Pt2Co3Ni3 (P4mm) was studied in GGA-PBEsol, where its formation energy equals -0.07 eV atom⁻¹. A 2D sheet of MoSeTe was studied in DFT-LDA, where its EA equals 4.04 eV. Within GGA-PBE, KCuMoN2 (P-4m2) (uniaxially strained by -0.5% along [100]) is found to have a unit-cell edge length c of 6.265 Å, a density of 4.497 g/cc, a mean nearest-neighbour distance of 2.208 Å, a min. Cu–1NN distance of 2.046 Å, a first-shell Cu bond distance (max.) of 2.054 Å and a strain averaged over the two transverse directions of 0.149 %. Within HSE06@PBE, Cs2PbF6 (Fm-3m) is found to have a calculated band gap Eg of 5.80 eV. Within r²SCAN, In2GaYN4 (Pm) (under uniaxial strain of +2% in the [001] direction, other dimensions fixed) is found to have a mean nearest-neighbour distance of 2.087 Å, a min. In–1NN distance of 2.169 Å and a first-shell In bond distance (max.) of 2.198 Å. SrGa2 (P6/mmm) (-4.5% uniaxial strain along [1-100]) was studied in r²SCAN, where its strain averaged over the two transverse directions equals 0.768 %. Within PW91, Mg2CdCaSe4 (Cm) (lattice fixed to that of Mg2CdCaS4) is found to have a calculated band gap Eg of 1.94 eV. Within PET-OMat-S (machine-learned potential), HfAl2 (Fd-3m) is found to have a B0 of 119 GPa.